First-principles data

## Zr2N (P42/mnm)
DFT (r2SCAN) results
net spin moment: 0.0 Bohr magnetons per atom